Computed values

We ran PBEsol on HSE06 geometries on Ge$_\text{Hf}$ in hafnon (hafnium silicate) (q = +1, S = 1/2, approximately C1 symmetry) and found that its total spin-up minus spin-down population of the Ge atoms is 0.00 electrons, its total spin-up minus spin-down population of the Hf atoms is -0.01 electrons, its total spin-up minus spin-down population of the O atoms is 1.03 electrons and its total spin-up minus spin-down population of the Si atoms is -0.01 electrons.